Q: What does optB88-vdW+U give for CrCaF6 (space group No. 166)?
A: The electronic density of states near the Fermi level (within about 0.2 eV) is 0.483 states/eV per atom, the spin polarization around the Fermi energy is 100 % and the max. atomic spin moment ms is 2.186 Bohr magnetons.

Q: What does AM05 give for Ga2In2SeTe3 (space group No. 160) (-3.6% (0001) biaxial strain) (remark: doubtful)?
A: The electronic density of states near the Fermi level (within about 0.2 eV) is 0.335 states/eV per atom.

Q: What does PBEsol give for NiAs-type titanium monotelluride (P = 3 GPa)?
A: The electronic density of states near the Fermi level (within about 0.2 eV) is 0.582 states/eV per atom and the mean carrier speed at the Fermi energy is 2.180 10⁵ m/s.

Q: What does PBEsol give for NiCo2Fe5 (space group No. 35) (-1% strain applied along the [100] axis)?
A: The electronic density of states near the Fermi level (within about 0.2 eV) is 1.149 states/eV per atom, the spin polarization around the Fermi energy is -32.73 %, the max. atomic spin moment ms is 2.398 Bohr magnetons, the strain energy Es is 0.350 meV/atom and the stress along the uniaxial loading direction (positive for tension) is -1.033 GPa.

Task: estimate the OFR2 result for CdLiRb2F6 (space group No. 225) (-0.5% (001) biaxial strain).
Answer: electronic density of states near the Fermi level (within about 0.2 eV) 0.737 states/eV per atom

Task: estimate the WC result for NiMn4Ta5 (space group No. 123).
Answer: electronic density of states near the Fermi level (within about 0.2 eV) 0.622 states/eV per atom

Task: estimate the PBEsol+SOC result for In3CuNd (space group No. 107).
Answer: electronic density of states near the Fermi level (within about 0.2 eV) 1.292 states/eV per atom, max. atomic spin moment ms 3.142 Bohr magnetons and magnitude of the largest atomic orbital magnetic moment 2.368 Bohr magnetons

Q: What does HSE06 give for Bi2ScSe4 (space group No. 166)?
A: The electronic density of states near the Fermi level (within about 0.2 eV) is 0.380 states/eV per atom.